{"formula": "IrPt₅Cu₄", "sg": "P4/mmm", "xc": "PET-OMat-S (machine-learned potential)", "shear modulus (Hill average) [GPa]": 72.14, "Young's modulus (Hill average) [GPa]": 193.1, "elastic constant C11 [GPa]": 330.4, "elastic constant C12 [GPa]": 125.5, "elastic constant C13 [GPa]": 165.6, "elastic constant C33 [GPa]": 229.7}